Task: estimate the ωB97M-V//ωB97X-D3(BJ) result for the gas-phase dissociative electron attachment e⁻ + CuCl(PMe3) → CuCl⁻ + PMe3 (remark: not checked against measurements).
Answer: 0 K thermochemical threshold energy 0.91 eV

Task: estimate the harmonic transition-state theory on rev-vdW-DF2 result for the conversion of adsorbed CH3C(CH3)N and adsorbed oxygen into adsorbed CH3C(CH2)N and adsorbed OH on Mo(321) (remark: this method missed its lab check on barriers).
Answer: log10 k_fwd (s⁻¹ per site, unit coverages) at 200 °C 2.0, log10 k_fwd (s⁻¹ per site, unit coverages) at 300 °C 3.8, log10 k_fwd (s⁻¹ per site, unit coverages) at 400 °C 5.1 and log10 of the reverse rate coefficient in s⁻¹ per surface site at 300 °C, for unit coverages of the reacting species 3.9

Task: estimate the ωB97X-D3(BJ) result for gaseous SiFCl2⁻ (singlet, anion of: dichlorofluorosilyl radical).
Answer: Hirshfeld partial charge on silicon -0.03 e, Hirshfeld partial charge on fluorine -0.28 e and partial charge per Cl atom (Hirshfeld) -0.35 e

Q: What does harmonic transition-state theory on rev-vdW-DF2 give for the reaction Ru(C2H5)Cp(CO)2* → Ru(C2H5)(CO)2* + (Cp)* on Ru(0001) precovered with 7.5 H per nm² (1.59 nm² cell) (remark: this method missed its lab check on clean surfaces' barriers; DFT didn't follow the whole path; may be too fast, as any rise to the separated fragments isn't counted)?
A: The 200 °C forward rate constant, log10(k/s⁻¹) is 7.6, the 300 °C forward rate constant, log10(k/s⁻¹) is 8.6, the 400 °C forward rate constant, log10(k/s⁻¹) is 9.2 and the log10 of the reactive uptake coefficient at 300 °C, excluding site blocking by the layer is 0.0.

Task: estimate the transition-state theory on r²SCAN+rVV10 result for a single Cu adatom on bare wurtzite ZnO(10-10) (remark: this method missed its lab check on barriers).
Answer: hopping rate per path in the second easiest direction at 25 °C 4.6e-05 s⁻¹, hopping rate per path in the second easiest direction at 100 °C 0.12 s⁻¹, hopping rate per path in the second easiest direction at 250 °C 940 s⁻¹ and hopping rate per path in the second easiest direction at 400 °C 140000 s⁻¹

Task: estimate the PBE0-D3(BJ)//ωB97X-D3(BJ) result for gaseous Hf(NHMe)4 (name: tetrakis(methylamido)hafnium) (remark: not checked against measurements).
Answer: ionization energy without geometry relaxation 7.59 eV and adiabatic ionization energy 7.16 eV

Q: What does r²SCAN+rVV10//rev-vdW-DF2 give for the reaction Ru(acac)2(CO)2* → Ru(acac)(CO)2* + acac* on Ru/Si-terminated CsCl-type RuSi(110) (acac: acetylacetonate) (remark: the same calculation in rev-vdW-DF2 missed its lab check; DFT didn't follow the whole path)?
A: The activation energy (Ea) relative to the adsorbed reactant state is 0.64 eV and the ETS − E(gas-phase reactant) is -0.56 eV.

Q: What does RPBE on rescaled r²SCAN geometries give for a free-standing 0.66 nm thick (111) film of Rh (Fm-3m) (3 atomic layers, with 8 O atoms/nm² adsorbed in an ordered layer on the top face, 300 K, current along [1-21]) (remark: not checked against measurements; functionals differ widely on its moments)?
A: The G_ball/W is 12.4 G₀/nm, the specific ballistic conductance Gb/A is 1.44 ×10¹⁵ S/m², the ballistic conductance per unit area relative to bulk is 0.640, the conductivity normalised by its bulk value at the same constant τ is 0.362, the majority-spin fraction of the ballistic conductance is 52 % and the ballistic conductance relative to the clean film along the same crystal direction is 0.730.

Q: What does r²SCAN+rVV10 give for Ru/1H-MoTe2 monolayer with one upper-face Te monovacancy (one Ru atom, no substrate) (where it lands from above) (remark: this method missed its lab check)?
A: The height above the mid-plane of the sheet is 1.19 Å.

Task: estimate the rev-vdW-DF2//r²SCAN+rVV10 result for the reaction SiH2* → SiH* + H* (decomposition of an adsorbed fragment; the group's H moves to a surface Si atom that is two bonds from its site) bridging the two atoms of one dimer (Si and Si) on otherwise clean Si(001)-2×1 under +1.5% in-plane strain (2.44 nm² cell) (remark: not checked against measurements; the path was followed in a higher electronic state).
Answer: ΔE_rxn 0.14 eV

Q: What does r²SCAN+rVV10 give for NbCl5 adsorbed on α-quartz SiO2(0001) with 9.7 geminal silanols per nm² (coverage 0.70 per nm², intact)?
A: The Bader charge on the adsorbate (net, positive for electron loss) is -0.03 e and the vacuum level shift upon adsorption is 0.15 eV.

Q: What does HSE06 on r²SCAN geometries give for Ga dopant on the Si sublattice at the C core of the 30° Shockley partial on the basal plane in SiC (P6_3mc) (4H polytype, Burgers vector 1/3⟨1-100⟩, line along ⟨11-20⟩, glide plane (0001), core structure: glide set, with its core atoms paired along the line, one defect per 12.3 Å of line) (remark: the same calculation in r2SCAN missed its lab check in Si)?
A: The segregation energy to the dislocation with EF at VBM + 0.46 eV, sign chosen so that positive means attraction is 0.84 eV and the segregation energy to the dislocation with EF at VBM + 2.39 eV, sign chosen so that positive means attraction is 0.43 eV.

Task: estimate the r²SCAN on r²SCAN+rVV10 geometries result for the 6-cation-layer free-standing (100) slab of C2/m θ-Al2O3 (indexed on a 11.8 × 2.9 × 5.6 Å cell, 2×1 cell, with 3 H2O taken up on each face per 33 Å² cell) (remark: not checked against measurements; some molecules are loosely bound and turn easily; sensitive to the arrangement of H).
Answer: absolute vacuum-level difference between the two surfaces 0.00 eV

Task: estimate the RPBE//r²SCAN+rVV10 result for the reaction SiMe3(NMe2) → SiMe3* + NMe2* (dissociative adsorption) on adsorbate-free W(110) (1.13 nm² cell) (remark: not checked against measurements).
Answer: adsorption energy before reaction (negative if bound) 0.54 eV and ΔE_rxn from the separated reactants to the product -0.32 eV

Q: What does r²SCAN+rVV10 give for orthorhombic (oIII, Pca2_1) ZrO2 with 3.12% of its oxygen sites left vacant without charge compensation ((001) film at 0% biaxial strain, Zr32O62 cell) (remark: not checked against measurements)?
A: The mean static dielectric constant at fixed strain is 25.0, the κ along the surface normal of the film (static, fixed strain) is 26.5, the tr(ε∞)/3 is 5.51, the clamped static relative permittivity along a (long axis) is 21.8, the b-axis static k value at fixed strain is 26.7 and the ε33^S (static, polar axis c) is 26.5.

Task: estimate the HSE06 hybrid DFT result for O on N's site next to a vacancy of N in wurtzite GaN (P63mc) (in its lowest form at each charge) (remark: not checked against measurements).
Answer: min eig(Pij), elastic dipole tensor, q = +1, EF − E_VBM = 0 (positive for expansion) -4.5 eV, intermediate principal component of the defect elastic dipole in charge state +1, Fermi energy at the valence-band maximum, positive for a defect that expands the host -3.4 eV and largest elastic dipole eigenvalue at charge +1, Fermi energy at the valence-band maximum (positive if the lattice expands) 5.1 eV

Task: estimate the DD-RSH-CAM result for sodium in an interstitial position in romarchite (SnO).
Answer: Na–O nearest-neighbour bond length for charge +1 2.34 Å

Q: What does DFT (PBEsol) give for CaNiGa2 (Cmcm) (r2SCAN structure, axes a < c < b)?
A: The ballistic-limit conductance per cross-sectional area, current crossing the (111) plane is 0.623 ×10¹⁵ S/m².

Task: estimate the r2SCAN meta-GGA result for F on O's site in amorphous In-Ga-Zn oxide (In:Ga:Zn = 1:1:2) (at an O site originally bonded to Ga at 1.79 Å, Ga at 1.85 Å, Zn at 1.94 Å, Fermi level at the conduction band minimum, against ½F2 and ½O2) (remark: a learned potential made the glass; not checked against measurements; one site in one model).
Answer: energy of formation for charge state +1 -0.74 eV

Q: What does rev-vdW-DF2 give for *CoH(PF3)3 → *Co(PF3)3 + *H on CoSi2(111) (Si-terminated)?
A: The breaking Co-H bond distance at the TS is 2.31 Å, the abs(ν_imag) at the TS, rigid slab is 54 cm⁻¹, the q_ads(TS), net Bader charge is -0.63 e and the zero-point energy correction to the forward activation energy is -0.02 eV.

Q: What does r²SCAN+rVV10 give for a neutral Sn atom on Si's site in hydrogen-terminated Si(001)-2×1 surface with an in-plane strain of −3.0% (2.22 nm² cell) (remark: this method missed its lab check)?
A: The segregation energy from the ninth atomic layer to the sixth atomic layer (negative if favourable) is -0.01 eV.

Q: What does r²SCAN + one-dimensional multiphonon theory with HSE06 coupling give for N on O's site in InGaZnO4 (P2/m) (with its cations ordered, on the O site with 2 Ga + 2 Zn neighbours at a mean 1.99 Å, net spin 2 μB at charge +1 and 1 μB at charge 0, in a metastable form at charge 0) (remark: one charge is never the lowest (negative U); from an extrapolated curve; such values missed their lab check badly, and real capture can be far faster)?
A: The σp(T = 300 K) for direct multiphonon capture of a hole at a defect of charge 0 is 1.5e-16 cm².

Task: estimate the scalar-relativistic MP2 result for an isolated pair of neutral Mn and Pd atoms (lowest electronic state found, relative to the separate atoms) (remark: not checked against measurements).
Answer: energy relative to the separated atoms at R = 0.7 Å 552.5 eV, energy relative to the separated atoms at R = 0.8 Å 316.3 eV, energy relative to the separated atoms at R = 0.9 Å 188.7 eV, energy relative to the separated atoms at R = 1 Å 114.9 eV, energy relative to the separated atoms at R = 1.1 Å 70.04 eV and energy relative to the separated atoms at R = 1.2 Å 42.56 eV

Q: What does ωB97X-D3(BJ) give for gaseous NH2F (name: fluoroamine)?
A: The harmonic vibrational frequency of mode 1 of 6 (ascending order) is 998 cm⁻¹, the harmonic vibrational frequency of mode 2 of 6 (ascending order) is 1256 cm⁻¹, the harmonic vibrational frequency of mode 3 of 6 (ascending order) is 1359 cm⁻¹, the harmonic vibrational frequency of mode 4 of 6 (ascending order) is 1640 cm⁻¹, the harmonic vibrational frequency of mode 5 of 6 (ascending order) is 3450 cm⁻¹ and the harmonic vibrational frequency of mode 6 of 6 (ascending order) is 3544 cm⁻¹.

Task: estimate the rev-vdW-DF2//r²SCAN+rVV10 result for Al(NMe2)3 adsorbed on Si0.5Ge0.5(100)-(2×1), with one H on each dimer atom (coverage 0.82 per nm², intact) (remark: not checked against measurements; one random arrangement of the alloy; counts from the monomer, though the vapour can be largely dimers; at best metastable, as a reacted form is lower in r2SCAN+rVV10).
Answer: energy of adsorption, negative when adsorption is favorable -0.61 eV

Task: estimate the HSE06 hybrid DFT result for V_O–2H complex near the interface of a-HfO2 on a-InGaZn4O7 (6.7 Å into the amorphous InGaZn4O7 from interface 1) (remark: one site in one model; one charge is only metastable; the glass itself may hold the carrier; the passivant doesn't stay bonded at the defect; includes a wider rearrangement of the stack; this method missed its lab check).
Answer: ε(+4/+2) − E_VBM, a-InGaZn4O7 2.49 eV

Q: What does ωB97X-D3(BJ) give for the gas-phase protolysis Rh(acac)3 + HI → Rh(acac)2I + Hacac (Hacac: acetylacetone (enol), acac: acetylacetonate)?
A: The reaction entropy ΔSr (298 K, 1 bar) is 52.2 J/(mol K) and the change in zero-point energy on reaction is 11.1 kJ/mol.

Task: estimate the PBEsol on rescaled r²SCAN geometries result for a free-standing 2.34 nm thick (001) film of TiSi2 (Fddd) (with a the shortest axis and c the longest, 11 atomic layers, 300 K, current along [1-10]) (remark: not checked against measurements).
Answer: width-normalized ballistic conductance at ΔEF = -0.2 eV 14.5 G₀/nm, width-normalized ballistic conductance at ΔEF = -0.1 eV 13.1 G₀/nm, width-normalized ballistic conductance at ΔEF = +0.1 eV 12.4 G₀/nm and width-normalized ballistic conductance at ΔEF = +0.2 eV 13.7 G₀/nm

Task: estimate the harmonic transition-state theory on optB88-vdW//rev-vdW-DF2 result for the reaction PH2* → PH* + H* on Ir(111) (remark: the same calculation in rev-vdW-DF2 missed its lab check on barriers).
Answer: 200 °C forward rate constant, log10(k/s⁻¹) 10.2, 300 °C forward rate constant, log10(k/s⁻¹) 10.7, 400 °C forward rate constant, log10(k/s⁻¹) 11.0 and log10 of the reverse rate coefficient in s⁻¹ per surface site at 300 °C, for unit coverages of the reacting species 5.3

Q: What does RPBE on r²SCAN+rVV10 geometries give for a shorted capacitor of polar (Pca21) Hf0.5Zr0.5O2 (001) between Ti-ended TiN(111) electrodes (8 cation planes thick, ordered alloy, at +2% biaxial strain, rock-salt TiN strained to fit the film, abrupt single-domain model, polarization counted from cubic fluorite) (remark: the same calculation in r2SCAN+rVV10 missed its lab check; a band edge is near the Fermi level in r2SCAN+rVV10, so carriers may spill into the film; includes any change in the interface's bonding)?
A: The n-type SBH difference between polarization states (away from minus toward the electrode) is 0.43 eV.

Task: estimate the RPBE on rescaled r²SCAN geometries result for H bound to the Si vacancy in Pd2Si (P-62m) (the lowest of the inequivalent Si sites, H next to 3 Pd) (remark: not checked against measurements).
Answer: vacancy trapping energy of interstitial hydrogen neglecting zero-point energy (positive when trapping is favorable) 0.65 eV and energy released when the vacancy captures an interstitial H atom (positive if exothermic, with r²SCAN zero-point correction) 0.64 eV

Task: estimate the transition-state theory on rev-vdW-DF2//r²SCAN+rVV10 result for tetraisopropoxohafnium adsorbed on amorphous MoO3 with 4.1 OH per nm² (a model of molybdenum's native oxide) (1.46 nm² cell, gas at 10 Pa) (remark: not checked against measurements; includes a rearrangement of the surface; one patch of a glass that a learned potential made).
Answer: log10(equilibrium coverage) of the molecularly adsorbed species at 250 °C, as a fraction of sites and with reactions neglected -2.5